formula	space group	case	functional	result
Al4TeSe2S	-	sheet, +4% uniaxial strain in its plane, at right angles to a shortest lattice vector, other dimensions held	PET-OMAD-S+D3(BJ) (machine-learned potential)	E(ε) − E(0) 9.061 meV/atom; 2D uniaxial stress σ (positive in tension) 2.427 N/m
SnPbSi	Pm	-	PBE	ρ 6.009 g cm⁻³; mean nearest-neighbour distance 2.648 Å; lattice parameter a 6.476 Å; lattice parameter b 4.485 Å; c 13.47 Å; β (conventional cell) 90.18 degrees
AuFeTe2	P-3m1	-	PBE	theoretical bandgap energy 0.00 eV
Ni₃Sb₄O₆F₆	I4̄3m	-	PBE+U	largest atomic spin magnetic moment 1.830 μ_B
Ru7Pt3	Amm2	+2.4% uniaxial strain along [001], other dimensions held	PET-MAD-S 1.6 (machine-learned potential)	E(ε) − E(0) 10.58 meV/atom; uniaxial normal stress (compression negative) 9.912 GPa
CSi13	R3	-	r2SCAN	elastic stiffness constant C13 45.54 GPa; elastic stiffness constant C33 232.3 GPa; elastic stiffness constant C44 69.89 GPa; νH 0.209; empirically estimated Vickers hardness 11.62 GPa; polycrystalline longitudinal elastic wave velocity vl 9.266 km/s
ZrBeSi	P6₃/mmc	-	r2SCAN	frequency of the lowest Γ-point optical mode (negative values denote imaginary frequencies) 183.2 1/cm
Ba₄PbTi₅O₁₅	P4/mmm	+2.25% biaxial strain in (001), no Poisson relaxation	PBE	E(ε) − E(0) 14.22 meV/atom; average in-plane stress (tensile positive) 7.624 GPa